DFT results

- Ta2Ga2O2BrCl7 [#1]: rev-vdW-DF2 (remark: doubtful) mean electron effective mass 1.02 m_e
- YAg6Al4 [#187], neutral Al monovacancy (V_Al) (10-fold site), 33-atom cell: r2SCAN density of states within about 0.4 eV of the Fermi level 0.382 states/eV per atom
- Mg2Cd2HgSeTe4 [C2]: r2SCAN density 5.329 g/cm³, mean distance to the nearest neighbour 2.715 Å, lattice constant a 14.34 Å, lattice constant b 6.426 Å, lattice constant c 10.14 Å, β of the conventional cell 134.8 °
- AuSb3Se3 [#11], Sb-site Sn (Sn_Sb) (next to 2 Au and 3 Se), 1 in 12: HISS density of states within about 0.4 eV of the Fermi level 0.260 states/eV per atom